Compound & Symmetry & System & Functional & Remark & Result \\
\hline
bare (010) surface of NiSi (space group Pnma, b < a and b < c) & - & F atom (bonded to C; one of 6 alike) of intact adsorbed hexafluoroacetylacetone (enol), adsorbate coverage of 0.89 per nm² & r2SCAN ΔSCF on r2SCAN+rVV10 geometries & its lab check passed, but had no case like this; the thin slab distorts; the surface is metastable, as it has a lower form & F 1s core-level binding energy (CLBE, Fermi-level reference, aligned to one measured peak) 687.80 eV \\
amorphous AlOF & - & reaction Al* + 3 F* + 2 Hacac(g) → Al vacancy + AlF(acac)2(g) + 2 HF(g) at a top Al atom (originally bonded to 4 F and 2 O), after surface restructuring, in a cell of 1.39 nm² & rev-vdW-DF2//r2SCAN+rVV10 & r2SCAN+rVV10 missed its lab check on which materials etch; one site of one small amorphous model & energy change of the overall reaction per etched atom 3.80 eV \\
V_O containing one H in amorphous In_1Ga_1Zn_2O_x & - & site average & HISS + transition-state theory with r2SCAN prefactors & a learned potential made the glass; not checked against measurements & log10 of the hop rate (s⁻¹) for the lowest-barrier H jump between metal atoms, charge state +1, 100 °C -12.3; log10 of the hop rate (s⁻¹) for the lowest-barrier H jump between metal atoms, charge state +1, 250 °C -5.0; log10 of the hop rate (s⁻¹) for the lowest-barrier H jump between metal atoms, charge state +1, 400 °C -0.9 \\
wurtzite ZnO & P6$_3$mc & arsenic on the oxygen site, charge 0, spin 1/2, about Cs symmetry, nucleus: O with 4 Zn at 1.97 to 1.98 Å, 3.21 Å from the atom with the most spin & r2SCAN on HSE06 geometries & - & nuclear quadrupole coupling constant of ¹⁷O -0.95 MHz; site spin magnetisation (Voronoi-cell integration) 0.067 electrons \\
Mo3Al & Pm-3n & off-center N on Mo's site & r²SCAN & not checked against measurements & relative formation energy of N (most stable site = 0) under extreme Mo-rich conditions, at which a native defect forms at no energy cost 1.93 eV; relative formation energy of N (most stable site = 0) under extreme Al-rich conditions, at which a native defect forms at no energy cost 1.24 eV; formation energy above that of the most favorable N site, for chemical potentials at the middle of their allowed range 1.58 eV \\
amorphous SiBCN with 8% H (modelled as Si28B24N54C8H10) & - & one HF molecule, at one cell's lowest site, centred 2.51 Å from the nearest atom of the undisturbed glass, closest contact H to N 1.53 Å & r2SCAN+rVV10 & not checked against measurements; the glass is a bond-switching model; for the intact gas, which may also react with the glass & insertion energy (from the gas phase, negative when bound) -0.91 eV; ZPE term in the dissolution energy 0.05 eV \\
atomic Al adsorbed on Al-terminated θ-CuAl2(001) & - & - & r2SCAN+rVV10//rev-vdW-DF2 & the same calculation in rev-vdW-DF2 missed its lab check & E$_{form}$ relative to bulk Al 0.16 eV \\
H-terminated Ge(100)-(2×1) (one H per dimer atom) & - & band of the symmetric Mo-O stretch of O bonded to Mo (one mode per cell) at the reacting site after the step Ge-H* + MoO2Cl2 → Ge-MoO2Cl* + HCl, lateral cell size 1.3 nm² & GGA-PBEsol & not checked against measurements; the product may have lower forms; rough, from few k-points & IR intensity per cell summed over both in-plane directions 95 km/mol \\
pristine α-Al$_2$O$_3$(0001) & - & ordered monolayer of the phosphonic acid C18H39O3P (R-PO(OH)2 → RPO3H* + H*, R = octadecyl, H* on a surface anion) & BEEF-vdW on rev-vdW-DF2 geometries & not checked against measurements; a small difference, which magnifies errors; at one density or more, protons moved, so the layer isn't quite the equation's product; at one density or more, includes a rearrangement of the surface & reaction energy per additional molecule as coverage goes from 2.56 to 3.41 nm⁻² (negative if favourable) -2.5 eV; reaction energy per additional molecule as coverage goes from 3.41 to 5.11 nm⁻² (negative if favourable) -2.2 eV \\
amorphous oxide with a metal composition of In:Ga:Zn = 4:1:1 & - & In atom (bonded to 6 O; 3.13 Å from the defect) at interstitial H (charge +1; as a hydroxyl; nearest metals In at 2.7 Å, In at 2.7 Å, In at 2.8 Å, In at 3.0 Å and In at 3.1 Å) & r²SCAN & not checked against measurements; a learned potential made the glass; the structure isn't a minimum in HSE06; includes a lasting rearrangement of the glass; without the cell's charged background, about 0.2 eV higher per unit of positive charge; with the core hole its sign may differ & initial-state chemical shift of the In 1s binding energy from its mean in the defect-free film 0.13 eV; change in the atom's initial-state In 1s binding energy on introducing the defect -0.02 eV \\
gas-phase dissociative ionization e⁻ + SiH2(OMe2) → SiH2⁺ + Me2O + 2 e⁻ & - & - & ωB97M-V//ωB97X-D3(BJ) & not checked against measurements & reaction threshold energy from thermochemistry at 0 K 9.87 eV \\
splitting of adsorbed NH into hydrogen and nitrogen adatoms on the nickel-terminated (100) face of delta-phase Ni$_2$Si (axes chosen so that b < a < c) & - & - & harmonic transition-state theory on r2SCAN+rVV10//rev-vdW-DF2 & the same calculation in rev-vdW-DF2 missed its lab check on barriers & lg(k$_{fwd}$/s⁻¹) at 200 °C -0.8; lg(k$_{fwd}$/s⁻¹) at 300 °C 1.7; lg(k$_{fwd}$/s⁻¹) at 400 °C 3.5; log₁₀(k_−1/s⁻¹), reverse step, per site with θ = 1 for each reacting adsorbate, T = 300 °C 4.8 \\
In-Ga-O in the amorphous phase (In:Ga at. ratio 3:1) & - & O atom (bonded to 3 In and 1 Ga; 2.54 Å from the defect) at an O vacancy holding one H (charge -1; as H on metal; the missing O was bonded to 3 In and 1 Ga; nearest metals Ga at 1.6 Å, In at 2.3 Å, In at 2.6 Å, In at 3.0 Å and In at 3.6 Å) & r²SCAN & not checked against measurements; a learned potential made the glass; it may ionize in a larger cell; metals trap two of the electrons, and in HSE06 such forms are almost never as stable as charge +1; without the cell's charged background, about 0.2 eV higher per unit of positive charge; with the core hole its sign may differ & initial-state chemical shift of the O 1s binding energy from its mean in the defect-free film 0.38 eV; change in the atom's initial-state O 1s binding energy on introducing the defect 0.09 eV \\
an extra Li atom in amorphous WN & - & relaxed from the largest voids, mean over sites & r²SCAN & not checked against measurements; a learned potential made the glass & formation energy with μ_Li = E(bulk Li) -1.24 eV \\
loss of one O atom from adsorbed MoO$_2$I to the surface, forming MoOI* and O*, on Si-terminated MoSi$_2$(112) in the tetragonal phase & - & - & harmonic transition-state theory on rev-vdW-DF2 & this method missed its lab check on barriers; the surface itself rearranges; only an estimate, as no saddle converged & lg(k$_{fwd}$/s⁻¹) at 200 °C 6.3; lg(k$_{fwd}$/s⁻¹) at 300 °C 7.4; lg(k$_{fwd}$/s⁻¹) at 400 °C 8.2 \\
dissociative attachment process e + FeOBr → Br⁻ + FeO in the gas phase & - & - & B2GP-PLYP-D3(BJ)//ωB97X-D3(BJ) & not checked against measurements; the double hybrid and the other functionals disagree & reaction threshold energy from thermochemistry at 0 K 0.88 eV \\
isolated slab with 6 metal-atom layers built from bulk P21/c HfO$_2$ in the ($\bar{1}$11) orientation & - & bare, doped with 1 Zr for Hf per 44 Å² cell, dopants in the outermost cation layer & one-shot HSE06 on r2SCAN+rVV10 orbitals and geometries & not checked against measurements & solution energy (taking up monoclinic ZrO2 and giving off monoclinic HfO2) -0.115 eV per Zr \\
beta-Ga$_2$O$_3$ & C2/m & nitrogen-nitrogen pair ($\mathrm{N_{O}}$–$\mathrm{N_{O}}$), defect charge +1, electron spin 1/2, O site with 3 bonds to Ga averaging 1.87 Å plus O site with 3 bonds to Ga averaging 1.87 Å, symmetry close to C2h & HSE & this charge is never the stable one & sum of Ga atomic spin populations 0.09 electrons; sum of N atomic spin populations 0.77 electrons; sum of O atomic spin populations 0.14 electrons \\
formation of [Cu(C$_2$H$_2$O$_2$S)(H$_2$O)$_2$]⁻ from [Cu(H$_2$O)$_4$]⁺ and C$_2$H$_2$O$_2$S²⁻ in aqueous solution with release of 2 H$_2$O & - & ligand, in any protonation state: thioglycolate & PBE0-D3(BJ)/SMD//B3LYP-D4 with 12 explicit outer waters & the same calculation in ωB97M-V/SMD missed its lab check; the method's mean absolute error on like measurements is 2.2 log units & log₁₀ K$_{bind}$ (25 °C) 12.8 \\
gaseous TiCl4(CO) & - & - & PBE0-D3(BJ) & - & electric dipole moment 2.01 D; HOMO energy level -9.26 eV; calculated E$_{gap}$ (HOMO-LUMO) 5.47 eV; ZPVE 34.1 kJ/mol; S⦵(298 K) 418 J/(mol K); calculated harmonic wavenumber of the strongest IR absorption band 480 cm⁻¹ \\
gaseous InBr2 & - & name: indium dibromide & ωB97M-V//ωB97X-D3(BJ) & - & change in cation energy upon geometry optimization from the neutral structure -0.96 eV; energy of the relaxed anion relative to the anion at the neutral geometry -0.59 eV \\
SiH2Cl2 adsorbed on fluorinated anatase TiO2(101), with 5.2 terminal F and 5.2 bridging F per nm² & - & coverage 0.86 per nm², intact & r2SCAN+rVV10 & - & smallest interatomic distance between non-bonded adsorbate Cl and surface Ti atoms 4.13 Å; largest change in Si-Cl bond length on adsorption 0.006 Å; largest change in Si-H bond length on adsorption -0.003 Å \\
heavily sulfur-doped ZnO (P63mc, 2.78% of the oxygen replaced, 1.2×10²¹ dopant atoms/cm³) & - & neutral dopants in a periodic supercell, lattice constants fixed at the undoped r2SCAN values, 3m site symmetry & r²SCAN & not checked against measurements & mean bond distance between the sulfur atom and its first neighbours 2.232 Å; shortest distance from S to an atom in its first coordination shell 2.226 Å; max. S NN distance 2.250 Å; off-site displacement of the sulfur atom 0.03 Å; avg. NN bond length of the replaced host atom (undoped) 1.973 Å \\
gaseous Al(C5Me5)Me2 & - & name: dimethyl(pentamethylcyclopentadienyl)aluminium & ωB97M-V//ωB97X-D3(BJ) & - & change in cation energy upon geometry optimization from the neutral structure -0.33 eV \\